At the transition-state theory on ωB97M-V//r2SCAN+rVV10 level, the reaction Cl* + aniline → NHPh* + HCl on Cl-covered α-cristobalite SiO2(101) (Cl coverage 4.9 nm⁻²) (1.63 nm² cell, gas at 10 Pa) (remark: not checked against measurements) shows an Ea,des of the gaseous product at 250 °C (Arrhenius) of 0.21 eV and a log10 of the desorption rate constant of the gaseous product in s⁻¹ at 250 °C of 13.0.
At the transition-state theory on ωB97M-V//r2SCAN+rVV10 level, the reaction C2H5S* + H* → EtSH at a full inhibitor layer of ethanethiol (bound by EtSH + OH* → C2H5S* + H2O; 4.5 per nm²) on amorphous Al2O3 with 7.2 OH per 100 Å² of surface (1.11 nm² cell) (remark: r2SCAN+rVV10 missed its lab check on layers' densities and losses; one patch of a glass that a learned potential made; the slab has a lower form; with estimated vibrations) shows an Ea,des of the gaseous product at 250 °C (Arrhenius) of 1.06 eV and a log10 of the desorption rate constant of the gaseous product in s⁻¹ at 250 °C of 7.1.
At the transition-state theory on rev-vdW-DF2//r2SCAN+rVV10 level, the reaction O-H* + Ru(acac)3 → O-Ru(acac)2* + Hacac (Ru(acac)3 = tris(acetylacetonato)ruthenium) on OH/NH-covered β-Si3N4(0001), with 6.0 OH nm⁻² and 6.0 NH nm⁻² (1.50 nm² cell, gas at 10 Pa) (remark: not checked against measurements; a lower, reacted state exists; the slab has a lower form) shows an Ea,des of the gaseous product at 250 °C (Arrhenius) of 1.11 eV and a log10 of the desorption rate constant of the gaseous product in s⁻¹ at 250 °C of 8.5.
According to transition-state theory on optB88-vdW//r2SCAN+rVV10, the reaction O-H* + HfCl4 → O-HfCl3* + HCl at a full inhibitor layer of trimethoxy(propyl)silane (bound by Si(nPr)(OMe)3 + H* → SiC5H13O2* + CH4O; 2.3 per nm²), less one molecule per cell, on m-ZrO2(-111) hydroxylated with 4.5 bridging OH nm⁻² (1.33 nm² cell, gas at 10 Pa) (remark: not checked against measurements; with estimated vibrations) has an Ea,des of the gaseous product at 250 °C (Arrhenius) of 0.42 eV and a log10 of the desorption rate constant of the gaseous product in s⁻¹ at 250 °C of 11.1.
At the transition-state theory on r2SCAN+rVV10 level, the reaction [C4H7O]* + Ru(tmm)(CO)3 → [C4H7O]Ru(tmm)(CO)2* + CO (Ru(tmm)(CO)3 = tricarbonyl(trimethylenemethane)ruthenium) at a full inhibitor layer of butanal (bound by butanal → C4H7O* + H*; 3.8 per nm²) on bare C54-TiSi2(001) (1.57 nm² cell, gas at 10 Pa) (remark: not checked against measurements; the slab has a lower form; with estimated vibrations) shows an Ea,des of the gaseous product at 250 °C (Arrhenius) of 0.90 eV, a log10(A_des / s⁻¹) for the gaseous product at 250 °C of 15.6 and a log10 of the desorption rate constant of the gaseous product in s⁻¹ at 250 °C of 7.0.
According to transition-state theory on rev-vdW-DF2//r2SCAN+rVV10, the reaction O-H* + Ru(EtCp)2 → O-Ru(EtCp)* + EtCpH (Ru(EtCp)2 = bis(ethylcyclopentadienyl)ruthenium) at a full inhibitor layer of trimethoxy(propyl)silane (bound by Si(nPr)(OMe)3 + H* → SiC5H13O2* + CH4O; 2.5 per nm²), less one molecule per cell, on amorphous HfO2 with 6.7 OH per 100 Å² of surface (1.19 nm² cell, gas at 10 Pa) (remark: not checked against measurements; a surface atom is drawn up, over an unknown barrier; one patch of a glass that a learned potential made; the separated products may be too high; with estimated vibrations) has an Ea,des of the gaseous product at 250 °C (Arrhenius) of 1.24 eV and a log10 of the desorption rate constant of the gaseous product in s⁻¹ at 250 °C of 6.8.
At the transition-state theory on HSE06-D3(BJ)//r2SCAN+rVV10 level, the reaction [C2H5O]* + Ru(tmm)(CO)3 → [C2H5O]Ru(tmm)(CO)2* + CO (Ru(tmm)(CO)3 = tricarbonyl(trimethylenemethane)ruthenium) at a full inhibitor layer of ethanol (bound by EtOH + OH* → C2H5O* + H2O; 4.1 per nm²), less one molecule per cell, on amorphous TiO2 with 4.1 OH per 100 Å² of surface (1.46 nm² cell, gas at 10 Pa) (remark: not checked against measurements; one patch of a glass that a learned potential made; with estimated vibrations) shows an Ea,des of the gaseous product at 250 °C (Arrhenius) of 0.20 eV and a log10 of the desorption rate constant of the gaseous product in s⁻¹ at 250 °C of 12.4.
At the transition-state theory on optB88-vdW//r2SCAN+rVV10 level, the reaction CH3O3S* + H2 → MeSO3H + H* at a full inhibitor layer of methanesulfonic acid (bound by MeSO3H → CH3SO3* + ½ H2; 5.7 per nm²) on bare Ru(0001) surface (1.57 nm² cell, gas at 10 Pa) (remark: r2SCAN+rVV10 missed its lab check on layers' densities and losses; the reference surface relaxed to a lower form) shows an Ea,des of the gaseous product at 250 °C (Arrhenius) of 1.07 eV and a log10 of the desorption rate constant of the gaseous product in s⁻¹ at 250 °C of 8.4.
According to transition-state theory on HSE06-D3(BJ)//r2SCAN+rVV10, the reaction Ru(CO)3(dmbd·H)* + H2 → RuH(CO)3* + dmbd·H2 on amorphous Ta2O5 with 4.7 OH per nm², carrying the product of O-H* + Ru(dmbd)(CO)3 → O-Ru(CO)3(dmbd·H)* (1.27 nm² cell, gas at 10 Pa) (remark: not checked against measurements; one patch of a glass that a learned potential made; the precursor's own reaction is doubtful; the slab has a lower form) has an Ea,des of the gaseous product at 250 °C (Arrhenius) of 0.93 eV and a log10 of the desorption rate constant of the gaseous product in s⁻¹ at 250 °C of 9.2.
At the transition-state theory on r2SCAN+rVV10 level, the reaction Mo-[C3H7Si]* + MoCl5 → Mo-MoCl4* + [C3H7Si]Cl at a full inhibitor layer of trichloro(propyl)silane (bound by Si(nPr)Cl3 → SiC3H7* + 3 Cl*; 2.0 per nm²) on bare Mo(110) surface (1.54 nm² cell, gas at 10 Pa) (remark: not checked against measurements; other bonds change too; with estimated vibrations) shows an Ea,des of the gaseous product at 400 °C (Arrhenius) of 1.97 eV, a log10(A_des / s⁻¹) for the gaseous product at 400 °C of 18.9 and a log10 of the desorption rate constant of the gaseous product in s⁻¹ at 400 °C of 4.2.
At the transition-state theory on r2SCAN+rVV10 level, the reaction Mo(CO)6 → Mo(CO)5* + CO on 4H-SiC(0001) with 1 ML of H (one atop each surface Si) (0.98 nm² cell, gas at 10 Pa) (remark: not checked against measurements; on the hexagonally stacked one of this polytype's two terraces) shows an Ea,des of the gaseous product at 250 °C (Arrhenius) of 0.06 eV, a log10(A_des / s⁻¹) for the gaseous product at 250 °C of 13.5 and a log10 of the desorption rate constant of the gaseous product in s⁻¹ at 250 °C of 13.0.
According to transition-state theory on r2SCAN+rVV10, the reaction [C4H9S]* + HfCl4 → Cl* + [C4H9S]HfCl3 at a full inhibitor layer of butanethiol (bound by BuSH → C4H9S* + ½ H2; 5.6 per nm²), less one molecule per cell, on bare TiN(100) (1.78 nm² cell, gas at 10 Pa) (remark: not checked against measurements; in the adsorbed product the ligand only bridges to the surface; other bonds change too; the reference layer relaxed to a lower form; the separated products may be too high; with estimated vibrations) has an Ea,des of the gaseous product at 250 °C (Arrhenius) of 0.92 eV, a log10(A_des / s⁻¹) for the gaseous product at 250 °C of 20.4 and a log10 of the desorption rate constant of the gaseous product in s⁻¹ at 250 °C of 11.6.
According to transition-state theory on HSE06-D3(BJ)//r2SCAN+rVV10, the reaction O-H* + HfCp2Me2 → O-Hf(C5H5)2Me* + CH4 (HfCp2Me2 = bis(cyclopentadienyl)dimethylhafnium) on Cu2O(100) with 5.6 bridging OH per nm² (a model of copper's native oxide) (1.43 nm² cell, gas at 10 Pa) (remark: not checked against measurements) has an Ea,des of the gaseous product at 250 °C (Arrhenius) of 0.13 eV and a log10 of the desorption rate constant of the gaseous product in s⁻¹ at 250 °C of 12.3.